{"formula": "tetragonal Zn₂CdS₃", "sg": "I4̄m2, No. 119", "case": "Au on the Cd site (Au_Cd), 1 out of 5", "xc": "PBE+D3", "substitution energy [eV]": 2.40}
{"formula": "trigonal SnZrSe₃Te", "sg": "P3m1, No. 156", "case": "Sb on the Sn site (Sb_Sn), 1 out of 4", "xc": "PBE+D3(BJ)", "substitution energy [eV]": 0.71}
{"formula": "tetragonal Hf₃Sr₂BaO₉", "sg": "P4/mmm, No. 123", "case": "P on the O site (P_O) (site 2 of 4), 1 out of 18", "xc": "DFT (PBEsol)", "substitution energy [eV]": 7.34}
{"formula": "Bi₃SbTe₆", "case": "I on the Te site (I_Te) (site 3 of 6) in a sheet, 1 out of 12", "xc": "MACE-MPA-0 (machine-learned potential)", "substitution energy [eV]": -0.37}
{"formula": "ZrTi2", "sg": "P-6m2", "case": "Mo substituting for Zr, 1 in 12", "xc": "PET-OMAD-S (machine-learned potential)", "substitution energy [eV]": 0.07}
{"formula": "Ti6AlSiC4", "sg": "P-6m2", "case": "B substituting for C (site 1 of 2), 1 in 16", "xc": "r2SCAN meta-GGA", "substitution energy [eV]": 1.48}
{"formula": "tetragonal GeSiC₂", "sg": "P4̄m2, No. 115", "case": "In on the Ge site (In_Ge), 1 out of 8", "xc": "r2SCAN meta-GGA", "substitution energy [eV]": 2.76}
{"formula": "trigonal AlGa₅N₆", "sg": "P3m1, No. 156", "case": "Ge on the Ga site (Ge_Ga) (site 5 of 5), 1 out of 20", "xc": "DFT (PBE)", "remark": "doubtful", "substitution energy [eV]": 2.09}